Computed values

C$_{10}$H$_{21}$Br$_{2}$N$_{3}$ in P2$_{1}$ by r2SCAN+rVV10 => ΔE(VB1–VB2) 0.00 eV
CaPtTeO6 in P312 by r2SCAN => ΔE(VB1–VB2) 0.09 eV
spinel cadmium thioaluminate by r2SCAN => ΔE(VB1–VB2) 0.00 eV
Rb$_{2}$KCdBr$_{5}$ in I4/mcm by r2SCAN+rVV10 => ΔE(VB1–VB2) 0.06 eV
CsNaSnBr$_{6}$ in P312 by r2SCAN+rVV10 => ΔE(VB1–VB2) 0.00 eV
WMo$_{3}$Te$_{2}$Se$_{6}$ in P-6m2 by r2SCAN+rVV10 => ΔE(VB1–VB2) 0.72 eV
LiAgPbBr4 in Imma by r2SCAN+rVV10 => ΔE(VB1–VB2) 0.09 eV
beta-potassium bismuth sulfide by r2SCAN+rVV10 => ΔE(VB1–VB2) 0.59 eV
Li$_{2}$CdHfF$_{8}$ in I-4 by r2SCAN => ΔE(VB1–VB2) 0.00 eV
RbPbPaO$_{5}$ in C2/c by r2SCAN => ΔE(VB1–VB2) 0.34 eV
NOClF$_{4}$ in I4cm by r2SCAN+rVV10 => ΔE(VB1–VB2) 0.00 eV
K$_{2}$HgSe in Fm-3m by r2SCAN+rVV10 => ΔE(VB1–VB2) 0.49 eV
RaMg$_{2}$S$_{3}$ in Immm by r2SCAN => ΔE(VB1–VB2) 0.44 eV
BaLaZnNbO6 in P1 by r2SCAN => ΔE(VB1–VB2) 0.09 eV
Hg5I2 in C2/m by r2SCAN+rVV10 => ΔE(VB1–VB2) 0.31 eV
SrCa$_{2}$BiN in P4/mmm by r2SCAN+rVV10 => ΔE(VB1–VB2) 0.03 eV
CaAg$_{2}$(CO$_{3}$)$_{2}$ in P-3 by r2SCAN+rVV10 => ΔE(VB1–VB2) 0.02 eV
SrAu$_{2}$SiS$_{4}$ in I222 by r2SCAN+rVV10 => ΔE(VB1–VB2) 1.04 eV
SrHfF6 in Fm-3m by r2SCAN => ΔE(VB1–VB2) 0.00 eV
Na$_{3}$TaSeS$_{3}$ in R3m by r2SCAN+rVV10 => ΔE(VB1–VB2) 0.00 eV
Ga$_{4}$B$_{6}$O$_{15}$ in R3 by r2SCAN => ΔE(VB1–VB2) 0.28 eV
Ag$_{2}$HgSiS$_{4}$ in I-42m by r2SCAN => ΔE(VB1–VB2) 0.48 eV
Na$_{3}$AsSe$_{4}$ in I-43m by r2SCAN+rVV10 => ΔE(VB1–VB2) 0.00 eV
NaAgMoO$_{4}$ in Pnma by r2SCAN => ΔE(VB1–VB2) 0.00 eV